Simulation summary

Within mBEEF, KGaSi (space group P63/mmc) is found to have a conduction-band effective mass of 0.36 m₀.

Within LDA, Sr2CaPbTe4 (space group P2/m) (remark: doubtful) is found to have a conduction-band effective mass of 0.24 m₀.